Simulation summary

| compound | symmetry | case | theory | remark | result |
|---|---|---|---|---|---|
| monoclinic HfO2 | P21/c | Sn on Hf's site next to interstitial H, net spin 1 μB at charge -2 and 0 μB at charge -3 | r2SCAN meta-GGA | one charge is never the lowest (negative U); the pair isn't bound at some charges; the host also self-traps holes; such barriers missed their lab check, and real ones can be far lower | classical barrier for hole capture at charge state -3 (configuration-coordinate diagram) 2.40 eV; activation barrier for capture of a hole at charge -3, Marcus model 1.46 eV |
| 4H-SiC | - | (Si_C–Ge_Si) defect complex, on the hexagonal site of Si and the quasi-cubic site of C, net spin 1 μB at charge +1 and 0 μB at charge 0 | DD-r2SCAN | the same atoms are lower as another defect; from an extrapolated curve; such barriers missed their lab check, and real ones can be far lower | classical barrier for hole capture at charge state 0 (configuration-coordinate diagram) 0.02 eV |
| β-Ga2O3 | C2/m | point defect O_i, net spin 0 μB at charge 0 and 1 μB at charge -1, in a metastable form at charge 0 | HSE06 hybrid DFT | one charge is never the lowest (negative U); one vibration describes it poorly; from an extrapolated curve; such barriers missed their lab check, and real ones can be far lower | classical electron-capture energy barrier from the crossing of the configuration-coordinate curves, initial charge 0 0.86 eV; Marcus barrier for electron capture in charge state 0 0.60 eV |
| monoclinic InGaZnO4 | P2/m | (Zn_Ga–W_In) defect complex, with its cations ordered, on the In site with 6 O neighbours at a mean 2.19 Å, net spin 0 μB at charge +2 and 1 μB at charge +1 | HSE06 hybrid DFT | such barriers missed their lab check, and real ones can be far lower | classical electron-capture energy barrier from the crossing of the configuration-coordinate curves, initial charge +2 0.09 eV; classical barrier for hole capture at charge state +1 (configuration-coordinate diagram) 0.88 eV |
| monoclinic ZrO2 | - | point defect N_i, net spin 0 μB at charge +3 and 1 μB at charge +2 | HSE06 hybrid DFT | such barriers missed their lab check, and real ones can be far lower | classical electron-capture energy barrier from the crossing of the configuration-coordinate curves, initial charge +3 1.53 eV; Marcus barrier for electron capture in charge state +3 1.46 eV |
| ordered Hf0.5Zr0.5O2 | Pc | point defect F_O, on the O site with 1 Hf + 2 Zr neighbours at a mean 2.11 Å, net spin 0 μB at charge +1 and 1 μB at charge 0, in a metastable form at charge +1 | HISS | from an extrapolated curve; such barriers missed their lab check, and real ones can be far lower | classical electron-capture energy barrier from the crossing of the configuration-coordinate curves, initial charge +1 0.03 eV; Marcus barrier for electron capture in charge state +1 0.04 eV |
| wurtzite AlN | P6_3mc | (V_Al–Ca_Al) defect complex, net spin 1 μB at charge -1 and 2 μB at charge -2, in a metastable form at charge -2 | r2SCAN meta-GGA | the spin is unsure; a lower electronic state was found; the pair isn't bound at some charges; from an extrapolated curve; such barriers missed their lab check, and real ones can be far lower | classical electron-capture energy barrier from the crossing of the configuration-coordinate curves, initial charge -1 0.01 eV; classical barrier for hole capture at charge state -2 (configuration-coordinate diagram) 1.56 eV |
| diamond cubic Si | - | (N_i–Bi_Si) defect complex, net spin 1 μB at charge +1 and 0 μB at charge 0 | DD-r2SCAN | from an extrapolated curve; such barriers missed their lab check, and real ones can be far lower | classical barrier for hole capture at charge state 0 (configuration-coordinate diagram) 0.00 eV |
| α-quartz SiO2 | P3221 | S on O's site next to Zr on Si's site, net spin 1 μB at charge +3 and 0 μB at charge +2, in a metastable form at charge +2 | HISS | it has rearranged away from the named sites; an unsure charge correction; one vibration describes it poorly; such barriers missed their lab check, and real ones can be far lower | classical barrier for hole capture at charge state +2 (configuration-coordinate diagram) 0.02 eV; activation barrier for capture of a hole at charge +2, Marcus model 0.00 eV |
| wurtzite GaN | P63mc | Ca on Ga's site next to P on N's site, net spin 1 μB at charge +2 and 0 μB at charge +1, in a metastable form at charge +2 | DD-r2SCAN | it has rearranged away from the named sites; one charge is never the lowest (negative U); such barriers missed their lab check, and real ones can be far lower | classical electron-capture energy barrier from the crossing of the configuration-coordinate curves, initial charge +2 1.58 eV; classical barrier for hole capture at charge state +1 (configuration-coordinate diagram) 0.05 eV; activation barrier for capture of a hole at charge +1, Marcus model 0.06 eV |
| rutile TiO2 | P42/mnm | Au on Ti's site, net spin 1 μB at charge 0 and 0 μB at charge -1, in a metastable form at charge 0 and -1 | HSE06 hybrid DFT | one charge is never the lowest (negative U); depends on the cell's size; the host also self-traps holes; a lower state was found; such barriers missed their lab check, and real ones can be far lower | classical barrier for hole capture at charge state -1 (configuration-coordinate diagram) 0.17 eV; activation barrier for capture of a hole at charge -1, Marcus model 0.17 eV |
| cubic In2O3 | - | (H_i–Zn_In) defect complex, on the In site with 6 O neighbours at a mean 2.19 Å, net spin 1 μB at charge +1 and 0 μB at charge 0, in a metastable form at charge 0 | DD-r2SCAN | the carrier changes its orbital on the way; the host also self-traps holes; from an extrapolated curve; such barriers missed their lab check, and real ones can be far lower | classical barrier for hole capture at charge state 0 (configuration-coordinate diagram) 0.00 eV |